compound & symmetry & case & functional & remark & result \\
\hline
orthorhombic Cd2HgSTe2(010) slab & Imm2, orthorhombic & 8.9 Å film & r2SCAN+rVV10 & - & computed smallest valence-to-conduction band gap at the same k-point 1.006 eV \\
tetragonal bismuth oxysulfide & I4/mmm, tetragonal & phosphorus incorporated on the oxygen sublattice (PO), 1 in 10 & WC & doubtful & M_tot per cell 0.019 Bohr magnetons; maximum local spin moment 0.006 Bohr magnetons \\
trigonal ordered GaSe0.5S0.5 & P3m1, trigonal & free-standing 2D crystal, 2 layers & hybrid DFT (HSE06) & - & computed smallest valence-to-conduction band gap at the same k-point 2.729 eV \\
tetragonal SnCuO2 & P4mm, tetragonal & aluminum incorporated on the copper sublattice (AlCu), 1 in 8 & DFT (LDA) & - & density of states within about 0.4 eV of the Fermi energy 0.322 states/eV per atom \\
rhombohedral P4Te3 & R-3m, rhombohedral & neutral phosphorus-on-tellurium antisite (PTe) (site 2 of 2), 28-atom cell, Te-rich & PET-OMat-S (machine-learned potential) & doubtful: it includes the strain energy of another functional's geometry & E_f -0.71 eV \\
trigonal ordered Ge0.5SiSn0.5C & P3m1, trigonal & - & PET-OMAD-S (machine-learned potential) & without LO-TO splitting & highest-frequency Γ mode without LO–TO splitting 777 cm-1 \\
rhombohedral ordered Rb0.5K0.5Cl & R-3m, rhombohedral & - & DFT-PBEsol & - & computed smallest valence-to-conduction band gap at the same k-point 4.989 eV \\
rhombohedral Ga6As5Sb & R3, rhombohedral & - & GFN1-xTB (tight binding) & - & shear modulus (VRH average) 27.71 GPa; aggregate Young's modulus Y (VRH) 71.34 GPa; elastic stiffness coefficient c11 95.92 GPa; elastic stiffness coefficient c12 41.56 GPa; elastic stiffness coefficient c13 28.15 GPa; elastic stiffness coefficient c33 116.3 GPa \\
sudburyite (palladium antimonide) & - & (10-10) slab, 7.2 Å film & DFT-PBE & - & γ_surf 0.71 J/m^2 \\
orthorhombic Ga2AlAs3(100) slab & Imm2, orthorhombic & 10.2 Å film & PBE0@PBE & - & ionization potential (IP) 5.81 eV \\
rhombohedral Al5BN6 & R3, rhombohedral & silicon incorporated on the boron sublattice (SiB), 1 in 4 & PET-OMat-S (machine-learned potential) & - & substitutional energy -1.12 eV \\
trigonal Ga3Al3P2As4 & P3m1, trigonal & - & GFN1-xTB (tight binding) & - & compression modulus 61 GPa \\